DFT results

HSE06 run on lanthanum stannate (Fd-3m, cubic) finished: calculated minimum direct band gap = 4.40 eV, calculated band gap in the presence of spin-orbit coupling = 4.38 eV [measured: band gap 4.3 eV (pyrochlore), band gap 4.5 eV (pyrochlore)]
HSE06 run on ilmenite-type LiAsO3 (R-3) finished: calculated minimum direct band gap = 6.23 eV, D_calc = 4.53 g/cm³, ΔE vs. competing phases = -23 meV/atom [measured: LiAsO3 (C2/c): density 3.66 g/cm³ (single crystal, pycnometry)]
HSE06 run on wurtzite-stannite AZTS finished: calculated minimum direct band gap = 1.50 eV
r2SCAN run on AgGeSbSe3 (Cc, monoclinic) finished: calculated minimum direct band gap = 0.84 eV
r²SCANh run on Ti2PbBaO6 (R3m, rhombohedral) finished: calculated minimum direct band gap = 3.83 eV, calculated band gap in the presence of spin-orbit coupling = 3.55 eV, D_calc = 7.02 g/cm³, ΔE vs. competing phases = 9 meV/atom
HSE06 run on ordered Ge0.5Si0.5 (Pnma, orthorhombic) finished: calculated minimum direct band gap = 0.81 eV
HSE06 run on Mg2Eu2Sr3BaSi4O16 (P2/c, monoclinic) finished: calculated minimum direct band gap = 3.24 eV
HSE06+D3 run on SiAsSe3 (R-3) finished: calculated minimum direct band gap = 1.52 eV, D_calc = 4.78 g/cm³, ΔE vs. competing phases = 71 meV/atom
HSE06 run on PtCuCl4 (Pbam, orthorhombic) finished: calculated minimum direct band gap = 2.34 eV
r²SCAN+U run on V3Cr3Fe2Li4O16 (Cm, monoclinic) finished: calculated minimum direct band gap = 0.77 eV
HSE06 run on BiNOF6 (P-1, triclinic) finished: calculated minimum direct band gap = 4.97 eV
r²SCAN+U run on Ni2GeO4 (Pnma) finished: calculated minimum direct band gap = 3.01 eV
HSE06 run on Ag3TaTe4 (P-43m) finished: calculated minimum direct band gap = 2.28 eV
r2SCAN run on gallium sesquioxide (Cmc21, orthorhombic) finished: calculated minimum direct band gap = 3.18 eV [measured: Ga2O3 (β, monoclinic, C2/m): smallest direct gap 4.76 eV]
HSE06 run on zinc-blende beryllium selenide (F-43m, cubic) finished: calculated minimum direct band gap = 5.37 eV, calculated band gap in the presence of spin-orbit coupling = 3.34 eV [measured: smallest direct gap 5.5 eV (zincblende, direct gap at zone centre), band gap 4.2 eV]
HSE06 run on Pb2PoTe (Fd-3m, cubic) finished: calculated minimum direct band gap = 0.88 eV